Calculated properties

1. NbHfSrNaO$_6$ in F$\bar{4}$3m: SevenNet-0 (machine-learned potential) ΔH$_f$ -2.92 eV/atom
2. PtMnSe$_4$ in C2/m: LAK (remark: doubtful: it includes the strain energy of another functional's geometry) ΔH$_f$ -0.46 eV/atom
3. BI$_3$ in P6$_3$/m: DFT (LDA) hole effective mass m$_h$* harmonically averaged over directions 1.194 mₑ
4. Sr2HfIrO6 in C2/m, at 10 GPa: DFT-r2SCAN volume per atom 12.4 Å3/atom
5. W$_5$Ta$_4$Ti in P4/mmm: PET-OMAD-S (machine-learned potential) (remark: without LO-TO splitting) highest-frequency Γ mode without LO–TO splitting 265 cm⁻¹
6. wolframite-type TaGaO$_4$, ε$_{biax}$ = +1% in the (001) plane: DFT-r2SCAN volume per atom 10.7 Å3/atom
7. GeClF3 in Cmc21, at 3 GPa: rVV10 (remark: doubtful) hole effective mass m$_h$* harmonically averaged over directions 2.374 mₑ
8. Nb$_2$Mg$_4$O$_9$ in P321, 8% unlike-species pairs, P321 ordering: HSE06+BSE refractive index n at 589 nm with electron-hole interaction 2.174